{"compound": "orthorhombic ScIrZn", "space_group": "#63", "method": "DFT-r2SCAN", "magnetic moment [μB per atom]": 0.0}
{"compound": "monoclinic LiBeB5As", "space_group": "#12", "system": "Ge on the As site", "method": "the study of a defect (r2SCAN+rVV10, along one configuration coordinate)", "room-temperature width of the acceptor's emission band [eV]": 0.29, "defect's Huang-Rhys factor": 2.4}
{"compound": "rhombohedral Sc2Ti2N3", "space_group": "#166", "method": "DFT (LDA)", "volume [Å³ per atom]": 11}
{"compound": "orthorhombic Mg2Ni3Pt (010)", "space_group": "#63", "method": "DFT-r2SCAN", "work function [eV]": 4.1}